Calculated properties

gaseous BHMeCl, name: chloro(methyl)borane; binary-encounter-Bethe (BEB) theory on Hartree-Fock orbitals with an ωB97M-V threshold (remark: not checked against measurements); k_ion (Maxwellian electrons, kBT = 2 eV) 1.1e-16 m³/s; k_ion (Maxwellian electrons, kBT = 3 eV) 1.2e-15 m³/s; k_ion (Maxwellian electrons, kBT = 5 eV) 9.1e-15 m³/s; k_ion (Maxwellian electrons, kBT = 10 eV) 5.3e-14 m³/s
gaseous Ni(CO)3(PH3), name: tricarbonyl(phosphine)nickel; binary-encounter-Bethe (BEB) theory on Hartree-Fock orbitals with an ωB97M-V threshold (remark: not checked against measurements; its ionization threshold is unsure; Hartree-Fock's electronic state may differ from DFT's); k_ion (Maxwellian electrons, kBT = 2 eV) 3e-16 m³/s; k_ion (Maxwellian electrons, kBT = 3 eV) 2.1e-15 m³/s; k_ion (Maxwellian electrons, kBT = 5 eV) 1.3e-14 m³/s; k_ion (Maxwellian electrons, kBT = 10 eV) 7.8e-14 m³/s
gaseous Fe(acac)2, name: bis(acetylacetonato)iron; binary-encounter-Bethe (BEB) theory on Hartree-Fock orbitals with an ωB97M-V threshold (remark: not checked against measurements; Hartree-Fock's electronic state may differ from DFT's); k_ion (Maxwellian electrons, kBT = 2 eV) 1.5e-15 m³/s; k_ion (Maxwellian electrons, kBT = 3 eV) 8e-15 m³/s; k_ion (Maxwellian electrons, kBT = 5 eV) 4.1e-14 m³/s; k_ion (Maxwellian electrons, kBT = 10 eV) 2e-13 m³/s
gaseous NiOCl, name: chlorooxonickel; binary-encounter-Bethe (BEB) theory on Hartree-Fock orbitals with an ωB97M-V threshold (remark: not checked against measurements; its ionization threshold is unsure; Hartree-Fock's electronic state may differ from DFT's); k_ion (Maxwellian electrons, kBT = 2 eV) 1.2e-16 m³/s; k_ion (Maxwellian electrons, kBT = 3 eV) 1.1e-15 m³/s; k_ion (Maxwellian electrons, kBT = 5 eV) 8.3e-15 m³/s; k_ion (Maxwellian electrons, kBT = 10 eV) 4.6e-14 m³/s
gaseous Ga(NH3), name: amminegallium; binary-encounter-Bethe (BEB) theory on Hartree-Fock orbitals with an ωB97M-V threshold (remark: not checked against measurements); k_ion (Maxwellian electrons, kBT = 2 eV) 4e-15 m³/s; k_ion (Maxwellian electrons, kBT = 3 eV) 1.2e-14 m³/s; k_ion (Maxwellian electrons, kBT = 5 eV) 3.6e-14 m³/s; k_ion (Maxwellian electrons, kBT = 10 eV) 9.8e-14 m³/s
gaseous Rh(C2H4), name: (ethylene)rhodium; binary-encounter-Bethe (BEB) theory on Hartree-Fock orbitals with an ωB97M-V threshold (remark: not checked against measurements; Hartree-Fock's electronic state may differ from DFT's); k_ion (Maxwellian electrons, kBT = 2 eV) 8.2e-16 m³/s; k_ion (Maxwellian electrons, kBT = 3 eV) 4.8e-15 m³/s; k_ion (Maxwellian electrons, kBT = 5 eV) 2.4e-14 m³/s; k_ion (Maxwellian electrons, kBT = 10 eV) 1e-13 m³/s
gaseous Ru(CO)4(CNMe), name: tetracarbonyl(methyl isocyanide)ruthenium; binary-encounter-Bethe (BEB) theory on Hartree-Fock orbitals with an ωB97M-V threshold (remark: not checked against measurements; Hartree-Fock's electronic state may differ from DFT's); k_ion (Maxwellian electrons, kBT = 2 eV) 9.3e-16 m³/s; k_ion (Maxwellian electrons, kBT = 3 eV) 5.1e-15 m³/s; k_ion (Maxwellian electrons, kBT = 5 eV) 2.7e-14 m³/s; k_ion (Maxwellian electrons, kBT = 10 eV) 1.3e-13 m³/s
gaseous CoH2, name: cobalt dihydride; binary-encounter-Bethe (BEB) theory on Hartree-Fock orbitals with an ωB97M-V threshold (remark: not checked against measurements; its ionization threshold is unsure; Hartree-Fock's electronic state may differ from DFT's); k_ion (Maxwellian electrons, kBT = 2 eV) 1.6e-16 m³/s; k_ion (Maxwellian electrons, kBT = 3 eV) 1.3e-15 m³/s; k_ion (Maxwellian electrons, kBT = 5 eV) 7.6e-15 m³/s; k_ion (Maxwellian electrons, kBT = 10 eV) 3.5e-14 m³/s
gaseous Si(NMe2)(OMe), name: (dimethylamido)(methoxo)silicon; binary-encounter-Bethe (BEB) theory on Hartree-Fock orbitals with an ωB97M-V threshold (remark: not checked against measurements); k_ion (Maxwellian electrons, kBT = 2 eV) 5.2e-16 m³/s; k_ion (Maxwellian electrons, kBT = 3 eV) 3.6e-15 m³/s; k_ion (Maxwellian electrons, kBT = 5 eV) 2.1e-14 m³/s; k_ion (Maxwellian electrons, kBT = 10 eV) 1e-13 m³/s
gaseous BClI2, name: chlorodiiodoborane; binary-encounter-Bethe (BEB) theory on Hartree-Fock orbitals with an ωB97M-V threshold (remark: not checked against measurements); k_ion (Maxwellian electrons, kBT = 2 eV) 5.8e-16 m³/s; k_ion (Maxwellian electrons, kBT = 3 eV) 4.5e-15 m³/s; k_ion (Maxwellian electrons, kBT = 5 eV) 2.6e-14 m³/s; k_ion (Maxwellian electrons, kBT = 10 eV) 1.2e-13 m³/s
gaseous BCl3, name: boron trichloride; binary-encounter-Bethe (BEB) theory on Hartree-Fock orbitals with an ωB97M-V threshold (remark: not checked against measurements); k_ion (Maxwellian electrons, kBT = 2 eV) 1.2e-16 m³/s; k_ion (Maxwellian electrons, kBT = 3 eV) 1.3e-15 m³/s; k_ion (Maxwellian electrons, kBT = 5 eV) 1.1e-14 m³/s; k_ion (Maxwellian electrons, kBT = 10 eV) 6.6e-14 m³/s
gaseous SiCl2(OiPr), name: dichloro(isopropoxo)silicon; binary-encounter-Bethe (BEB) theory on Hartree-Fock orbitals with an ωB97M-V threshold (remark: not checked against measurements); k_ion (Maxwellian electrons, kBT = 2 eV) 3.4e-16 m³/s; k_ion (Maxwellian electrons, kBT = 3 eV) 2.8e-15 m³/s; k_ion (Maxwellian electrons, kBT = 5 eV) 2e-14 m³/s; k_ion (Maxwellian electrons, kBT = 10 eV) 1.1e-13 m³/s
gaseous GeMe2Cl, name: chlorodimethylgermanium; binary-encounter-Bethe (BEB) theory on Hartree-Fock orbitals with an ωB97M-V threshold (remark: not checked against measurements); k_ion (Maxwellian electrons, kBT = 2 eV) 4.5e-16 m³/s; k_ion (Maxwellian electrons, kBT = 3 eV) 3e-15 m³/s; k_ion (Maxwellian electrons, kBT = 5 eV) 1.8e-14 m³/s; k_ion (Maxwellian electrons, kBT = 10 eV) 9.1e-14 m³/s
gaseous Y(SMe)3, name: tris(methanethiolato)yttrium; binary-encounter-Bethe (BEB) theory on Hartree-Fock orbitals with an ωB97M-V threshold (remark: not checked against measurements; Hartree-Fock's electronic state may differ from DFT's); k_ion (Maxwellian electrons, kBT = 2 eV) 1.1e-15 m³/s; k_ion (Maxwellian electrons, kBT = 3 eV) 7.8e-15 m³/s; k_ion (Maxwellian electrons, kBT = 5 eV) 4.3e-14 m³/s; k_ion (Maxwellian electrons, kBT = 10 eV) 2e-13 m³/s
gaseous MoCl3(NCMe), name: (acetonitrile)trichloromolybdenum; binary-encounter-Bethe (BEB) theory on Hartree-Fock orbitals with an ωB97M-V threshold (remark: not checked against measurements; Hartree-Fock's electronic state may differ from DFT's); k_ion (Maxwellian electrons, kBT = 2 eV) 5.2e-16 m³/s; k_ion (Maxwellian electrons, kBT = 3 eV) 4.1e-15 m³/s; k_ion (Maxwellian electrons, kBT = 5 eV) 2.7e-14 m³/s; k_ion (Maxwellian electrons, kBT = 10 eV) 1.4e-13 m³/s
gaseous WO2(OMe)2, name: dimethoxodioxotungsten; binary-encounter-Bethe (BEB) theory on Hartree-Fock orbitals with an ωB97M-V threshold (remark: not checked against measurements; Hartree-Fock's electronic state may differ from DFT's); k_ion (Maxwellian electrons, kBT = 2 eV) 1.2e-16 m³/s; k_ion (Maxwellian electrons, kBT = 3 eV) 1.3e-15 m³/s; k_ion (Maxwellian electrons, kBT = 5 eV) 1.1e-14 m³/s; k_ion (Maxwellian electrons, kBT = 10 eV) 7.5e-14 m³/s
gaseous SeH(SH), name: hydrido(sulfanyl)selenium; binary-encounter-Bethe (BEB) theory on Hartree-Fock orbitals with an ωB97M-V threshold (remark: not checked against measurements); k_ion (Maxwellian electrons, kBT = 2 eV) 3.8e-16 m³/s; k_ion (Maxwellian electrons, kBT = 3 eV) 2.8e-15 m³/s; k_ion (Maxwellian electrons, kBT = 5 eV) 1.6e-14 m³/s; k_ion (Maxwellian electrons, kBT = 10 eV) 7.2e-14 m³/s
gaseous Fe(CO)3(CNMe), name: tricarbonyl(methyl isocyanide)iron; binary-encounter-Bethe (BEB) theory on Hartree-Fock orbitals with an ωB97M-V threshold (remark: not checked against measurements; Hartree-Fock's electronic state may differ from DFT's; a ground state's spin is unsure); k_ion (Maxwellian electrons, kBT = 2 eV) 7.8e-16 m³/s; k_ion (Maxwellian electrons, kBT = 3 eV) 3.8e-15 m³/s; k_ion (Maxwellian electrons, kBT = 5 eV) 1.9e-14 m³/s; k_ion (Maxwellian electrons, kBT = 10 eV) 9.5e-14 m³/s
gaseous MgI2, name: magnesium diiodide; binary-encounter-Bethe (BEB) theory on Hartree-Fock orbitals with an ωB97M-V threshold (remark: not checked against measurements); k_ion (Maxwellian electrons, kBT = 2 eV) 8.2e-16 m³/s; k_ion (Maxwellian electrons, kBT = 3 eV) 5.9e-15 m³/s; k_ion (Maxwellian electrons, kBT = 5 eV) 3.2e-14 m³/s; k_ion (Maxwellian electrons, kBT = 10 eV) 1.3e-13 m³/s
gaseous AsHEt, name: ethylhydridoarsenic; binary-encounter-Bethe (BEB) theory on Hartree-Fock orbitals with an ωB97M-V threshold (remark: not checked against measurements); k_ion (Maxwellian electrons, kBT = 2 eV) 4.5e-16 m³/s; k_ion (Maxwellian electrons, kBT = 3 eV) 3e-15 m³/s; k_ion (Maxwellian electrons, kBT = 5 eV) 1.7e-14 m³/s; k_ion (Maxwellian electrons, kBT = 10 eV) 7.9e-14 m³/s
gaseous RuEt(CO), name: carbonyl(ethyl)ruthenium; binary-encounter-Bethe (BEB) theory on Hartree-Fock orbitals with an ωB97M-V threshold (remark: not checked against measurements; Hartree-Fock's electronic state may differ from DFT's); k_ion (Maxwellian electrons, kBT = 2 eV) 6.9e-16 m³/s; k_ion (Maxwellian electrons, kBT = 3 eV) 4.3e-15 m³/s; k_ion (Maxwellian electrons, kBT = 5 eV) 2.3e-14 m³/s; k_ion (Maxwellian electrons, kBT = 10 eV) 1.1e-13 m³/s
gaseous GeBr2I, name: dibromoiodogermyl radical; binary-encounter-Bethe (BEB) theory on Hartree-Fock orbitals with an ωB97M-V threshold (remark: not checked against measurements); k_ion (Maxwellian electrons, kBT = 2 eV) 5.9e-16 m³/s; k_ion (Maxwellian electrons, kBT = 3 eV) 4.7e-15 m³/s; k_ion (Maxwellian electrons, kBT = 5 eV) 2.8e-14 m³/s; k_ion (Maxwellian electrons, kBT = 10 eV) 1.3e-13 m³/s
gaseous Bi(NH2)3, name: triamidobismuth; binary-encounter-Bethe (BEB) theory on Hartree-Fock orbitals with an ωB97M-V threshold (remark: not checked against measurements); k_ion (Maxwellian electrons, kBT = 2 eV) 4.8e-16 m³/s; k_ion (Maxwellian electrons, kBT = 3 eV) 3.3e-15 m³/s; k_ion (Maxwellian electrons, kBT = 5 eV) 1.9e-14 m³/s; k_ion (Maxwellian electrons, kBT = 10 eV) 9.1e-14 m³/s
gaseous Ir(MeCp)(chd), name: (1,3-cyclohexadiene)(methylcyclopentadienyl)iridium; binary-encounter-Bethe (BEB) theory on Hartree-Fock orbitals with an ωB97M-V threshold (remark: not checked against measurements; Hartree-Fock's electronic state may differ from DFT's); k_ion (Maxwellian electrons, kBT = 2 eV) 1.6e-15 m³/s; k_ion (Maxwellian electrons, kBT = 3 eV) 9.7e-15 m³/s; k_ion (Maxwellian electrons, kBT = 5 eV) 5.2e-14 m³/s; k_ion (Maxwellian electrons, kBT = 10 eV) 2.4e-13 m³/s